formula; symmetry; case; functional; excess energy per unit surface area vs. the bulk and free H2 molecules [J/m2]
hexagonal-diamond Ge; P63/mmc; (0001) surface, 16.5 Å film, hydrogen-capped; rSCAN; 0.272
trigonal SiGe(11-20) slab; P3m1; 4.0 Å film, hydrogen-capped; r2SCAN meta-GGA; 0.211